B1 magnesium oxide, Sc_Mg-Li_Mg complex, defect charge of 0 by r2SCAN meta-GGA (remark: such values missed their lab check, which had only other elements) => initial-state Mg 2p BE shift vs. the perfect crystal (avg. of 3 atoms, 3.8 Å from defect center) -0.13 eV, initial-state Mg 2p core-level binding energy shift relative to the pristine crystal for an atom 4.3 Å from the defect center -0.14 eV